Calculated properties

At the r2SCAN+U+rVV10 level, CrVF5 in C2/c shows a ρ_calc of 3.69 g cm⁻³ and a formation energy ΔE_cp relative to the most competing phases of 58 meV/atom.

At the r²SCAN level, K3CrMn2P3 in Pmmn shows a ρ_calc of 3.03 g cm⁻³, an atomization energy per atom of 3.13 eV/atom and a DOS at E_F of 0.328 per eV per atom.

According to r²SCAN, Li2TiVO4 in P-1 has a ρ_calc of 4.25 g cm⁻³, a formation energy ΔE_cp relative to the most competing phases of -15 meV/atom and an atomization energy per atom of 5.73 eV/atom.

At the PBE level, Lu2TaOs5Si2 in P4/mbm shows a magnetic moment per atom of 0.00 μB per atom.

According to r²SCAN, In2Ti3TeO12 in P2 has a ρ_calc of 5.59 g cm⁻³, a formation energy ΔE_cp relative to the most competing phases of 31 meV/atom and an atomization energy per atom of 5.49 eV/atom.

In the lab, Al(OH)3 (gibbsite, P21/c) shows a thermal conductivity of 2.6 W/(m K) (polycrystal, 298 K). According to Slack's formula on r2SCAN+rVV10's elastic constants, Al(OH)3 (alumina trihydrate) in R3c has a lattice thermal conductivity at 300 K from the Slack model of 1.0 W/(m K).

At the r²SCAN level, MnIr2Ga4 in R-3m shows a magnetic moment per atom of 0.49 μB per atom.

At the HSE06 level, ordered Hf0.7Ti0.3O2 in P-1 shows an atomic volume of 11.2 Å^3/atom.

As measured, Bi3O4Cl (phase not stated) has a band gap of 2.8 eV. According to HSE06, Bi3O4Cl in P4/mmm has a theoretical electronic band gap of 1.90 eV.

At the PBE level, NaHfMnH6 in F-43m shows a ΔE_f of -0.28 eV/atom.

Experiment gives Al2Se3 (phase not stated) a formation enthalpy of -540 kJ/mol (298 K). At the HSEsol level, Al2Se3 in P31 shows a ΔE_f of -0.98 eV/atom.

According to r²SCAN, Na5InS4 in P21 has an atomic volume of 23.9 Å^3/atom.